DFT results

When the Ta-W-Mo compound TaW2Mo2 in R-3m is calculated with PBEsol, the bulk modulus is 282 GPa.
When the Ni-Cu-Al compound Ni2CuAl3 in P4/mmm is calculated with r²SCAN, the formation energy is -0.54 eV per atom.
When a Lu substitutional on Ti in Ti-Rh compound Ti2Rh in I4/mmm (site fraction 1/18) is calculated with PBEsol, the density of states within about 0.4 eV of the Fermi level is 0.722 states/eV per atom.
When Al4GaN3As2 in P1 is calculated with r²SCAN, the computed band gap is 1.51 eV.
When a neutral Ti antisite on the Te site (next to 3 Hf) in a sheet of Hf2TiSe2Te4 (27 atoms per supercell, pure elements as reference) is calculated with LDA (remark: doubtful: it includes the strain energy of another functional's geometry), the formation energy is 3.40 eV.
We ran HSE06+D3 on a freestanding sheet of zirconium platinum sulfide ZrPt2S6 in C2/m (thickness of 2 layers) and found that its mean distance to the nearest neighbour is 2.397 Å, its height between the outermost atoms is 8.752 Å and its mean spacing of the layers is 5.810 Å.
We ran GAM on the barium bismuth oxide Ba2Bi2O7 in Imma and found that its computed widest gap near the Fermi level is 0.270 eV and its computed gap between filled and empty levels is 0.270 eV.
When ordered Sc3AsSe1.5S0.5 in C2 is calculated with PET-OMAD-S (machine-learned potential), the transverse speed of sound in a polycrystal is 3.216 km/s and the elastic Debye temperature is 396.9 K.
We ran PBEsol on a (11-20)-oriented surface of lithium strontium selenide Li2SrSe2 in P-3m1 (8.6 Å thick) and found that its ionization energy is 4.81 eV.
When a (110)-oriented slab of strontium titanium fluoride SrTiF6 (~9 Å thick, indexed on the ordered crystal's axes) is calculated with PBEsol, the ionization energy is 7.94 eV.
We ran PBEsol on the indium copper oxide InCu3O2 in Pccm and found that its density of states within about 0.4 eV of the Fermi level is 0.196 states/eV per atom.
We ran PBEsol on In substituting for Pd in Ba3Sr2Pd in Immm (16.7% In) and found that its density of states within about 0.4 eV of the Fermi level is 1.161 states/eV per atom.
When RbBrF2 in P63/mmc is calculated with r²SCAN, the lattice constant a is 4.588 Å and the lattice constant c is 11.82 Å.
When a Cu substitutional on Ag in tetragonal AgGaS2 (site fraction 1/8) is calculated with r²SCAN, the substitution energy is -0.08 eV.
When a (110)-oriented surface of Mg-Zn-Sn compound Mg3Zn2Sn in P4/mmm (11.7 Å thick) is calculated with PBEsol+D3(BJ), the work function is 3.97 eV.
We ran HSE06 on a (110)-oriented slab of Ta-Rh-Al compound TaRh2Al (thickness ≈ 10 Å, Ga substituted for the outermost Al) and found that its work function is 4.56 eV.
We ran PBEsol on an Ag substitutional on Cu in magnesium copper oxide Mg5CuO6 in C2/m (site fraction 1/4) and found that its substitution energy is 1.45 eV.
When a (110)-oriented surface of Mg-Ag-Cu compound Mg5Ag4Cu in P4/mmm (9.1 Å thick) is calculated with PBEsol, the surface energy is 1.01 J/m².
When a (100)-oriented surface of rhodium nickel boride Rh3NiB2 in C2/m (5.5 Å thick) is calculated with PBEsol, the work function is 4.85 eV.
When a P substitutional on O (site 3 of 5) in barium titanium oxide BaTiO3 in C222_1 (site fraction 1/18) is calculated with PBEsol, the substitution energy is 6.59 eV.
When a Lu substitutional on Sr in SrGe2O5 in C2/c (site fraction 1/4) is calculated with r²SCAN, the lattice constant a is 6.666 Å, the lattice constant b is 8.998 Å, the lattice constant c is 6.964 Å, the mean distance from the doped site to its 7 nearest neighbours is 2.343 Å and the change in volume per atom is 0.111 %.
We ran r²SCAN on a neutral Bi vacancy (site 1 of 2) in Ca8Bi5S in I-4 (28-atom cell, from the pure elements) and found that its formation energy is 1.48 eV.
When the neutral Sb self-interstitial in BaIrSbO6 in P312 (27 atoms per supercell) is calculated with r2SCAN+D3(BJ)-ATM, the net spin moment of the cell is 1 μB and the largest spin moment on one atom is 0.283 μB.
We ran BEEF-vdW on the (101) surface of Nb5Ga3 in I4/mcm (11.3 Å film) (remark: doubtful: it includes the strain energy of another functional's geometry) and found that its surface energy is 2.17 J/m².